First-principles data

Within LDA, the P_As defect (5-fold site) in tetragonal Ni3Ca2As4 in P4mm (1 out of 16) is found to have a mean density of states in a window of roughly ±0.4 eV centred on EF of 0.556 states/eV per atom.
Within MS-PBEl, orthorhombic ordered Mo1.5W1.5Al4 in Amm2 is found to have a mean density of states in a window of roughly ±0.4 eV centred on EF of 0.649 states/eV per atom.
The P_Te defect (site 3 of 3) in monoclinic Y8Sb3Te4 in C2/m (1 out of 8) was studied in HSEsol, where its mean density of states in a window of roughly ±0.4 eV centred on EF equals 0.353 states/eV per atom.
Within mBEEF, the Ti_V defect (site 3 of 3) in trigonal In2V3HfC2 in P3m1 (1 out of 12) is found to have a mean density of states in a window of roughly ±0.4 eV centred on EF of 0.590 states/eV per atom.